hydroxylated α-Al₂O₃(0001) surface (15.3 bridging OH nm⁻²), reaction O-AlMe2* + H2O2 → O-AlMe(OMe)* + H2O (oxidant's insertion; following O-H* + AlMe3 → O-AlMe2* + CH4; the grafted Al is bonded to one O and one OH of the surface), A = 1.37 nm² per surface cell
functional: r2SCAN+rVV10
Bader partial charge of the reacting aluminum atom at the transition state: 2.51 e
Bader partial charge of the reacting carbon atom at the transition state: -0.46 e
Bader partial charge of the reacting hydrogen atom at the transition state: 0.62 e